DFT results

According to PBE0@PBE, the (0001) surface plane of alpha-quartz-type BeF<sub>2</sub> (7.0-Å-thick slab) has a computed band gap of 10.2 eV.
According to revTPSS, the (110) surface of TiPtSi in F-43m (10.4 Å film) has a computed band gap of 0.2 eV.